When In2S3 (β, I41/amd) is measured, the band gap is 2.1 eV (indirect). Calculations on In2S3 [Fddd, no. 70] with HSE yield a calculated energy gap of 1.93 eV.